Relaxed structures from a DFT study of Zn2SnO4 (P4122) with H on 6.25% of the O sites (3.1×10²¹ cm⁻³); periodic array of neutral dopants, site beside 3 Zn and 1 Sn, at the undoped r2SCAN lattice

They can include metastable forms, forms that only their symmetry keeps from distorting, and reference structures, such as a clean host or a free molecule. Many lattices were held, and may come from another functional.

A doped cell (1 H, 15 O, 4 Sn and 8 Zn atoms), relaxed in r2SCAN on the undoped crystal's lattice:
28
Lattice="6.133 0 0 0 6.133 0 0 0 8.6148" pbc="T T T"
O 4.643 0.095 0.018
O 4.622 2.92 0.062
Zn 0.084 1.362 0.189
Zn 1.546 4.562 1.074
O 3.22 1.58 2.06
Zn 4.72 0.009 2.17
O 6.071 1.565 2.178
Sn 4.71 3.092 2.154
O 3.198 4.577 2.216
O 6.075 4.602 2.213
Zn 1.589 1.553 3.245
O 4.544 3.222 4.22
Sn 3.048 4.691 4.301
Zn 6.126 4.786 4.31
O 4.548 6.07 4.256
O 1.551 3.214 4.368
O 1.562 6.098 4.429
Zn 4.51 1.564 5.322
H 5.976 1.731 6.244
Sn 1.372 3.011 6.438
O 2.935 4.481 6.387
O 0.082 4.613 6.408
O 2.905 1.523 6.52
Zn 1.543 6.028 6.514
Zn 4.592 4.586 7.534
O 1.585 0.063 8.534
O 1.54 2.884 8.538
Sn 3.117 1.449 8.597

A doped cell (1 H, 15 O, 4 Sn and 8 Zn atoms), relaxed in r2SCAN on the undoped crystal's lattice:
28
Lattice="6.133 0 0 0 6.133 0 0 0 8.6148" pbc="T T T"
O 4.561 2.892 0.064
O 4.555 6.102 0.079
Zn 1.552 4.611 1.108
O 6.102 1.582 2.032
O 3.2 1.581 2.059
Sn 4.701 3.073 2.135
Zn 4.765 0.01 2.193
O 3.204 4.566 2.232
O 6.075 4.577 2.214
Zn 1.556 1.562 3.23
O 4.567 3.204 4.214
Zn 0.005 4.733 4.307
Sn 3.07 4.703 4.304
O 4.583 6.079 4.255
O 1.574 3.201 4.4
O 1.559 6.078 4.36
Zn 4.59 1.567 5.373
Zn 1.377 0.009 6.429
O 0.064 4.57 6.407
O 2.93 4.566 6.383
O 2.933 1.58 6.536
Sn 1.445 3.074 6.471
O 0.055 1.579 6.581
Zn 4.581 4.523 7.514
O 1.531 0.059 8.547
Sn 3.096 1.35 8.602
Zn 6.073 1.258 8.6
H 1.596 3.313 8.56
